{"compound": "orthorhombic GeTiO3", "space_group": "#38", "method": "PBEsol", "min. optical phonon freq. at Γ (imag. as negative) [cm^-1]": -175.3, "mean electronic dielectric constant ε∞": 6.840, "isotropically averaged refractive index n(λ → ∞)": 2.615}